Simulation summary

Crystal	Symmetry	Theory	Result
Sr2Ge2Bi	P4/mbm, #127	r2SCAN+rVV10	elastic constant (C11) 79.4 GPa; elastic constant (C12) 36.4 GPa; elastic constant (C13) 23.6 GPa; elastic constant (C33) 95.4 GPa; elastic constant (C44) 30.1 GPa; elastic constant (C66) 29.8 GPa
FeSeBr7	Pc	r2SCAN+U+rVV10	elastic constant (C11) 21.3 GPa; elastic constant (C12) 6.1 GPa; elastic constant (C13) 7.5 GPa; elastic constant (C22) 21.7 GPa; elastic constant (C23) 10.1 GPa; elastic constant (C33) 12.8 GPa
C6H14ClNO6	P2_1, #4	r2SCAN+rVV10	elastic constant (C46) -0.4 GPa
La2AgIn2	C2/m, #12	r2SCAN	elastic constant (C11) 76.4 GPa; elastic constant (C12) 43.1 GPa; elastic constant (C13) 31.5 GPa; elastic constant (C22) 93.7 GPa; elastic constant (C23) 42.5 GPa; elastic constant (C33) 86.3 GPa
BaMg2AgGe	I4mm	r2SCAN	elastic constant (C11) 88.2 GPa; elastic constant (C12) 16.9 GPa; elastic constant (C13) 32.1 GPa; elastic constant (C33) 66.6 GPa; elastic constant (C44) 29.0 GPa; elastic constant (C66) 22.7 GPa
ordered Mg0.75Cd0.25Te	P-43m, #215	r2SCAN+rVV10	elastic constant (C11) 49.9 GPa; elastic constant (C12) 34.3 GPa; elastic constant (C44) 18.8 GPa
Ca6Pt2N	P2_1/c, #14	r2SCAN	elastic constant (C11) 65.2 GPa; elastic constant (C12) 31.8 GPa; elastic constant (C13) 25.9 GPa; elastic constant (C22) 68.6 GPa; elastic constant (C23) 37.9 GPa; elastic constant (C33) 59.7 GPa
YIr2PdB	P4/mmm, #123	r2SCAN	elastic constant (C11) 385 GPa; elastic constant (C12) 155 GPa; elastic constant (C13) 113 GPa; elastic constant (C33) 333 GPa; elastic constant (C44) 46.4 GPa; elastic constant (C66) 104 GPa